Simulation summary

Bi2MnS4 (#166), ultrathin sheet, 1 layer by WC => largest single-site spin moment (m_max) 4.352 μ_B
MoWO6 (#99), neutral W-site vacancy, 32-atom cell by DFT (r2SCAN) => largest single-site spin moment (m_max) 1.681 μ_B